Computed values

Compound  Case  Functional  Remark  Result
the reaction HCN* → CN* + H* on Ru(10-11)  -  optB88-vdW//rev-vdW-DF2  the same calculation in rev-vdW-DF2 missed its lab check  E$_a$ from the adsorbed reactant 0.56 eV; transition-state energy relative to the gas-phase reactant -1.74 eV
reaction Ta(NH2)Cp(CO)* → TaCp(NH)(CO)* + H* on N-terminated ε-TaN(10-11)  -  rev-vdW-DF2  this method missed its lab check  E$_a$ from the adsorbed reactant 1.06 eV
the reaction C2H2* → CHC* + H* on Rh(111) precovered with 4.0 CH3C per nm²  1.01 nm² cell  r²SCAN+rVV10//rev-vdW-DF2  the same calculation in rev-vdW-DF2 missed its lab check on clean surfaces' barriers; the slab's lower magnetic state isn't used  E$_a$ from the adsorbed reactant 0.97 eV; reverse reaction barrier with respect to separately adsorbed products 0.76 eV; E$_{TS}$(covered) − E$_{TS}$(clean), both relative to the gas phase 0.19 eV
splitting of chemisorbed CH$_2$OH into adsorbed CHOH and a hydrogen adatom on Si-terminated TaSi$_2$(10$\bar{1}$2)  -  RPBE//rev-vdW-DF2  -  E$_a$ from the adsorbed reactant 1.09 eV